Computed values

Calculations on the (100) facet of tetragonal NiRh₂Ta in I4/mmm (5.8 Å film) with AM05 yield an electronic DOS in a window of about ±0.2 eV centered on the Fermi energy of 0.907 states/eV per atom. With DFT-PBEsol, we obtain for a slab cut parallel to the (101̄0) plane of Ba₅Ca (about 13 Å thick ({11-20} on the underlying hexagonal axes), with Mg for the outermost Ba) an electronic DOS in a window of about ±0.2 eV centered on the Fermi energy of 1.054 states/eV per atom. Calculations on the (101) facet of tetragonal BaFe₂Se₄ in I4/m (12.9 Å film) with vdW-DF-cx (remark: not the ground state; doubtful) yield an electronic DOS in a window of about ±0.2 eV centered on the Fermi energy of 1.115 states/eV per atom. With DFT (r2SCAN), we obtain for Ag3Cu4 in R-3m an electronic DOS in a window of about ±0.2 eV centered on the Fermi energy of 0.272 states/eV per atom. Calculations on a slab cut parallel to the (110) plane of Nb₂RuTe₄ (about 11 Å thick (on the ordered crystal's own axes)) with DFT-PBEsol yield an electronic DOS in a window of about ±0.2 eV centered on the Fermi energy of 0.522 states/eV per atom. Calculations on the (100) facet of tetragonal CaCu₂Mg₂ in I4/mmm (4.2 Å film) with DFT-PBEsol (remark: doubtful) yield an electronic DOS in a window of about ±0.2 eV centered on the Fermi energy of 0.392 states/eV per atom. Calculations on the (100) surface of V2GeO6 in C2/m (6.9 Å film) with DFT (r2SCAN) yield an electronic DOS in a window of about ±0.2 eV centered on the Fermi energy of 0.135 states/eV per atom, a spin polarisation of the electronic states near the Fermi level of 100 % and a largest on-site spin moment of 0.892 Bohr magnetons. With DFT (r2SCAN), we obtain for rhombohedral C₃Cr₂NTi₂ in R3̄m an electronic DOS in a window of about ±0.2 eV centered on the Fermi energy of 0.442 states/eV per atom. Calculations on the (100) surface of Pd2Al in Pnma (8.1 Å film) with WC yield an electronic DOS in a window of about ±0.2 eV centered on the Fermi energy of 0.421 states/eV per atom. Calculations on the (100) surface of ScZrSi in P4/nmm (4.0 Å film) with DFT-PBEsol yield an electronic DOS in a window of about ±0.2 eV centered on the Fermi energy of 1.659 states/eV per atom. Calculations on the (101) facet of tetragonal Al₅NiRu₄ in P4/mmm (11.7 Å film) with BEEF-vdW yield an electronic DOS in a window of about ±0.2 eV centered on the Fermi energy of 0.714 states/eV per atom. Calculations on monoclinic rubidium superoxide in C2/c with DFT (LDA) yield an electronic DOS in a window of about ±0.2 eV centered on the Fermi energy of 1.648 states/eV per atom.